DFT-PBEsol run on Sc2O3 (space group C2/m) finished: shortest distance between scandium and a neighbouring atom = 1.994 Å